Simulation summary

Compound, Case, Method, Remark, Result
neutral W–O bond hydrolysis in WO₂(OH)–OWO₂OH (WO₃ cluster model) in water, "microsolvated by 6 additional waters, hydrolysis in pure water", ωB97M-V/C-PCM//B3LYP-D4, "this method missed its lab check; the change with temperature is unreliable; the metal has fewer neighbors than in many solids, so may react far more easily than its film; the metal may hold too few waters; ωB97M-V's barriers on metals are below measured ones; forms with a further bridge, which can be much lower, were left out", log10 of the per-bond transition state theory rate in s⁻¹ at 80 °C in pure H2O 3.0; log10 of the per-bond transition state theory rate in s⁻¹ at 160 °C in pure H2O 4.7
the aqueous cleavage of the Si-O bond of Si(CH3)(OH)2-OSiH3 (a cluster model of a low-k organosilicate) by acid hydrolysis with H3O⁺, "2 further explicit waters, etchant at 1 mol/L, associative path", r2SCAN-D4/SMD//B3LYP-D4, "this method missed its lab check; the change with temperature is unreliable; probably too high, as the hydronium must stay beside the bond", base-10 logarithm of the per-bond Eyring rate in s⁻¹ at 80 °C and an etchant concentration of 1 mol L⁻¹ -1.5; base-10 logarithm of the per-bond Eyring rate in s⁻¹ at 160 °C and an etchant concentration of 1 mol L⁻¹ -0.5
aqueous cleavage of the Hf-N bond of Hf(NH2)3-NHHf(NH2)3 (a cluster model of a nitrogen-rich nitride of Hf) by OH⁻, "with 3 extra water molecules treated explicitly, 1 mol L⁻¹ etchant, via hydrolysis", PBE0-D3(BJ)/SMD//B3LYP-D4, "this method missed its lab check; the change with temperature is unreliable; the metal has fewer neighbors than in many solids, so may react far more easily than its film; the metal may hold too few waters; ωB97M-V's barriers on metals are below measured ones; forms with a further bridge, which can be much lower, were left out", base-10 logarithm of the per-bond Eyring rate in s⁻¹ at 80 °C and an etchant concentration of 1 mol L⁻¹ 5.6
aqueous hydrolysis of the silicon–nitrogen bond by H2O in silicon nitride modeled as the Si(OH)₃-NHSiH₃ cluster, associative reaction in pure water with 4 more waters included explicitly, LC-ωPBE-D3(BJ)/SMD//B3LYP-D4, this method missed its lab check; the change with temperature is unreliable; ωB97M-V's Si-N barriers are far below those from measured etch rates, log10 of the per-bond transition state theory rate in s⁻¹ at 80 °C in pure H2O -1.4; log10 of the per-bond transition state theory rate in s⁻¹ at 160 °C in pure H2O -0.8
wet-chemical oxidation of the Si-H bond in SiH₂(OH)-H with an aqueous H₂O₂ solution, "with 3 extra water molecules treated explicitly, 1 mol L⁻¹ etchant, oxidation via a multistep mechanism", PBE0-D3(BJ)/SMD//B3LYP-D4, this method missed its lab check; the change with temperature is unreliable, base-10 logarithm of the per-bond Eyring rate in s⁻¹ at 80 °C and an etchant concentration of 1 mol L⁻¹ -3.0
the aqueous cleavage of the Sc-O bond of ScF2(H2O)-OSc(OH)2(H2O) (a cluster model of Sc2O3) by HF2⁻, "3 further explicit waters, etchant at 1 mol/L, a path on which the metal first binds the new group", LC-ωPBE-D3(BJ)/SMD//B3LYP-D4, "this method missed its lab check; the change with temperature is unreliable; the metal has fewer neighbors than in many solids, so may react far more easily than its film; the metal may hold too few waters; ωB97M-V's barriers on metals are below measured ones; forms with a further bridge, which can be much lower, were left out", base-10 logarithm of the per-bond Eyring rate in s⁻¹ at 80 °C and an etchant concentration of 1 mol L⁻¹ 7.7
aqueous oxidation of the Ge-Ge bond of GeH3-GeH3 (a cluster model of germanium) by H2O2 with HCl, "one-step oxidation mechanism, with 3 additional explicit waters, etchant as a preformed complex at 1 M", ωB97M-V/C-PCM//B3LYP-D4, "this method missed its lab check; the change with temperature is unreliable; probably too high, as this functional overestimates saddles with a long O-O bond; ωB97M-V's barriers for Ge and SiGe are far above those from measured etch rates", log10 of the pseudo-first-order Eyring rate constant per bond in s⁻¹ at 80 °C and 1 mol/L preassociated etchant -10.9
Si–O bond cleavage in SiF₃-OGa(OH)₂(H₂O) (gallium silicate cluster model) by H₃PO₄ in aqueous solution, "associative attack at 1 molar etchant, with 3 more water molecules included explicitly", ωB97M-V/C-PCM//B3LYP-D4, "this method missed its lab check; the change with temperature is unreliable; the metal has fewer neighbors than in many solids, so may react far more easily than its film; the metal may hold too few waters; forms with a further bridge, which can be much lower, were left out", base-10 logarithm of the per-bond Eyring rate in s⁻¹ at 80 °C and an etchant concentration of 1 mol L⁻¹ 5.4; base-10 logarithm of the per-bond Eyring rate in s⁻¹ at 160 °C and an etchant concentration of 1 mol L⁻¹ 6.5
HF-induced cleavage of the Si-C bond of SiF₃-CH₂NH₂ in water (cluster model of an as-deposited or plasma-treated low-k film), "associative attack at 1 molar etchant, with 3 more water molecules included explicitly", PBE0-D3(BJ)/SMD//B3LYP-D4, this method missed its lab check; the change with temperature is unreliable, base-10 logarithm of the per-bond Eyring rate in s⁻¹ at 80 °C and an etchant concentration of 1 mol L⁻¹ -4.5
aqueous cleavage of the B-O bond of BF2-OSi(OH)3 (a cluster model of borosilicate glass) by F⁻ with NH4⁺, "microsolvated by 3 additional H2O, c(preassociated etchant) = 1 mol/L, associative path", PBE0-D3(BJ)/SMD//B3LYP-D4, this method missed its lab check; the change with temperature is unreliable, log10 of the pseudo-first-order Eyring rate constant per bond in s⁻¹ at 80 °C and 1 mol/L preassociated etchant -2.5
"the aqueous cleavage of the Si-Ge bond of Si(OH)2-Ge on an edge of a ten-atom cage cut from silicon and capped with H, as on a (100) face, with Si elsewhere (a cluster model of SiGe) by HF2⁻", "3 further explicit waters, etchant at 1 mol/L, associative path", ωB97M-V/C-PCM//B3LYP-D4, this method missed its lab check; the change with temperature is unreliable; ωB97M-V's barriers for Ge and SiGe are far above those from measured etch rates, base-10 logarithm of the per-bond Eyring rate in s⁻¹ at 80 °C and an etchant concentration of 1 mol L⁻¹ 5.2
Ge–O bond cleavage in Ge(OH)₃-OGe(OH)₃ (a cluster model of GeO₂) by HF in aqueous solution, "associative attack at 1 molar etchant, with 4 more water molecules included explicitly", ωB97M-V/C-PCM//B3LYP-D4, this method missed its lab check; the change with temperature is unreliable, base-10 logarithm of the per-bond Eyring rate in s⁻¹ at 80 °C and an etchant concentration of 1 mol L⁻¹ 3.5
the aqueous cleavage of the Al-O bond of AlCl2(H2O)-OAl(OH)2(H2O) (a cluster model of Al2O3) by OH⁻, "3 further explicit waters, etchant at 1 mol/L, hydrolysis", ωB97M-V/C-PCM//B3LYP-D4, "this method missed its lab check; the change with temperature is unreliable; the metal has fewer neighbors than in many solids, so may react far more easily than its film; the metal may hold too few waters; ωB97M-V's barriers on metals are below measured ones; forms with a further bridge, which can be much lower, were left out", base-10 logarithm of the per-bond Eyring rate in s⁻¹ at 80 °C and an etchant concentration of 1 mol L⁻¹ 7.3
"the aqueous cleavage of the Ga-O bond of Ga(OH)2(H2O)-OZn(OH)(H2O)2 (a cluster model of an oxide of In, Ga, Zn or Sn, such as IGZO or ITO) by HF", "3 further explicit waters, etchant at 1 mol/L, a path on which the metal first binds the new group", PBE0-D3(BJ)/SMD//B3LYP-D4, "this method missed its lab check; the change with temperature is unreliable; the metal has fewer neighbors than in many solids, so may react far more easily than its film; the metal may hold too few waters; ωB97M-V's barriers on metals are below measured ones; forms with a further bridge, which can be much lower, were left out", base-10 logarithm of the per-bond Eyring rate in s⁻¹ at 80 °C and an etchant concentration of 1 mol L⁻¹ 7.0
aqueous-phase oxidation of GeH₂(SiH₃)-SiH₃ (a model cluster for SiGe) with H₂O₂ at the Ge-Si bond, "no further explicit waters, etchant at 1 mol/L, one-step oxidation", DLPNO-CCSD(T)/CBS//B3LYP-D4 plus ωB97M-V/SMD solvation, this method missed its lab check; the change with temperature is unreliable; another saddle is lower in this method; ωB97M-V's barriers for Ge and SiGe are far above those from measured etch rates, base-10 logarithm of the per-bond Eyring rate in s⁻¹ at 80 °C and an etchant concentration of 1 mol L⁻¹ -13.1
"Si–O bond scission of Si(OH)₂–O by HF together with HCl in water, cyclic Si(OH)₂O(SiH₂O)₂ (cluster model for strained SiO₂)", "microsolvated by 3 additional H2O, c(preassociated etchant) = 1 mol/L, associative path", LC-ωPBE-D3(BJ)/SMD//B3LYP-D4, this method missed its lab check; the change with temperature is unreliable, log10 of the pseudo-first-order Eyring rate constant per bond in s⁻¹ at 80 °C and 1 mol/L preassociated etchant 2.2
the aqueous cleavage of the Si-H bond of Si(SiH3)3-H (a cluster model of silicon) by HF, "no further explicit waters, etchant at 1 mol/L, direct path with no adduct", ωB97M-V/C-PCM//B3LYP-D4, this method missed its lab check; the change with temperature is unreliable, base-10 logarithm of the per-bond Eyring rate in s⁻¹ at 80 °C and an etchant concentration of 1 mol L⁻¹ -14.5
"attack of aqueous F⁻, accompanied by NH₄⁺, on SiO₂ (modeled by the Si(OSiH₃)(OH)F-OSiH₃ cluster) with rupture of the Si–O bond", "microsolvated by 3 additional H2O, c(preassociated etchant) = 1 mol/L, associative path", LC-ωPBE-D3(BJ)/SMD//B3LYP-D4, this method missed its lab check; the change with temperature is unreliable, log10 of the pseudo-first-order Eyring rate constant per bond in s⁻¹ at 80 °C and 1 mol/L preassociated etchant 0.2
Si–N bond cleavage in the silicon nitride cluster model Si(NHSiH₃)(NH₂)₂-NH₂ by F⁻ with NH₄⁺ in aqueous solution, "microsolvated by 3 additional H2O, c(preassociated etchant) = 1 mol/L, associative path", ωB97M-V/C-PCM//B3LYP-D4, this method missed its lab check; the change with temperature is unreliable; ωB97M-V's Si-N barriers are far below those from measured etch rates, log10 of the pseudo-first-order Eyring rate constant per bond in s⁻¹ at 80 °C and 1 mol/L preassociated etchant 5.0
cleavage of the Si–Si bond in the Si cluster model SiH₂(SiH₃)-SiH₃ by HF in water, "+1 explicit H2O, [etchant] = 1 M, associative route", PBE0-D3(BJ)/SMD//B3LYP-D4, this method missed its lab check; the change with temperature is unreliable, base-10 logarithm of the per-bond Eyring rate in s⁻¹ at 80 °C and an etchant concentration of 1 mol L⁻¹ -11.2
aqueous cleavage of the Si-H bond of Si(OSiH3)(SiH3)2-H (a cluster model of silicon's native oxide) by F⁻ with NH4⁺, "microsolvated by 3 additional H2O, c(preassociated etchant) = 1 mol/L, associative path", LC-ωPBE-D3(BJ)/SMD//B3LYP-D4, this method missed its lab check; the change with temperature is unreliable, log10 of the pseudo-first-order Eyring rate constant per bond in s⁻¹ at 80 °C and 1 mol/L preassociated etchant -0.3
"Nb-N cleavage by F⁻(aq) in NbO(OH)₂-NHNbO(OH)₂ (oxidized Nb nitride surface, cluster model)", "3 additional explicit waters, etchant concentration 1 mol/L, via initial coordination of the entering group to the metal", PBE0-D3(BJ)/SMD//B3LYP-D4, "this method missed its lab check; the change with temperature is unreliable; the metal has fewer neighbors than in many solids, so may react far more easily than its film; the metal may hold too few waters; ωB97M-V's barriers on metals are below measured ones; forms with a further bridge, which can be much lower, were left out", base-10 logarithm of the per-bond Eyring rate in s⁻¹ at 80 °C and an etchant concentration of 1 mol L⁻¹ 8.7
water attack facilitated by NH₃(aq) on the SiN_x model cluster Si(NH₂)₂(OH)-NH₂ with rupture of the Si–N bond, "1 M etchant, +3 explicit H2O, direct reaction, no adduct formed", r2SCAN-D4/SMD//B3LYP-D4, this method missed its lab check; the change with temperature is unreliable; ωB97M-V's Si-N barriers are far below those from measured etch rates, base-10 logarithm of the per-bond Eyring rate in s⁻¹ at 80 °C and an etchant concentration of 1 mol L⁻¹ 4.2
aqueous cleavage of the Si-N bond of Si(OPO(OH)2)(OH)2-NHSiH3 (a cluster model of nitride in phosphoric acid) by H2F3⁻, "associative attack at 1 molar etchant, with 3 more water molecules included explicitly", PBE0-D3(BJ)/SMD//B3LYP-D4, this method missed its lab check; the change with temperature is unreliable; ωB97M-V's Si-N barriers are far below those from measured etch rates, base-10 logarithm of the per-bond Eyring rate in s⁻¹ at 80 °C and an etchant concentration of 1 mol L⁻¹ 8.6